Task: estimate the PBEsol on HSE06 geometries result for a C dangling bond (backed by three Si) (charge -1; 0.7 Å into the 4H-SiC from the interface at the C face (000-1) of 4H-SiC; nearest its centre are C at 0.0 Å, Si at 1.8 Å and Si at 1.8 Å) in a stack of model 3 of the polar SiO2/4H-SiC interfaces (remark: atoms' shifts narrowly missed their lab check; one small model of the interface).
Answer: initial-state C 1s binding energy shift due to the defect, for a single atom 0.0 Å from the defect centre -1.80 eV, defect-induced initial-state Si 2p binding-energy shift averaged over 3 atoms 1.8 Å from the defect center -0.88 eV, defect-induced initial-state C 1s binding-energy shift averaged over 5 atoms 3.1 Å from the defect center (lower-valued of 2 site types at that distance) -0.59 eV, defect-induced initial-state C 1s binding-energy shift averaged over 4 atoms 3.1 Å from the defect center (higher-valued of 2 site types at that distance) -0.54 eV, initial-state O 1s binding energy shift due to the defect, for a single atom 3.4 Å from the defect centre -0.62 eV and initial-state Si 2p binding energy shift due to the defect, for a single atom 3.4 Å from the defect centre -0.55 eV

Task: estimate the PBEsol on HSE06 geometries result for a C dangling bond (backed by three Si) (charge -1; 0.9 Å into the 4H-SiC from the interface at the C face (000-1) of 4H-SiC; nearest its centre are C at 0.0 Å, Si at 1.8 Å and Si at 1.8 Å) in a stack of Al2O3 on (0001) 4H-SiC (remark: atoms' shifts narrowly missed their lab check; one small model of the interface).
Answer: initial-state C 1s binding energy shift due to the defect, for a single atom 0.0 Å from the defect centre -0.90 eV, initial-state contribution to the defect-induced Si 2p binding-energy shift ΔE_B of an individual atom 1.8 Å from the defect center (algebraically lower of 2 distinct shifts at that distance) -0.73 eV, initial-state Si 2p core-level shift (CLS) in binding energy due to the defect for a single atom at 1.8 Å from its centre (higher in value of 2 inequivalent sites there) -0.45 eV, initial-state Si 2p binding energy shift due to the defect, for a single atom 1.9 Å from the defect centre -0.40 eV, initial-state Al 2p binding energy shift due to the defect, for a single atom 2.3 Å from the defect centre -0.64 eV and initial-state C 1s binding energy shift due to the defect, for a single atom 2.9 Å from the defect centre -0.71 eV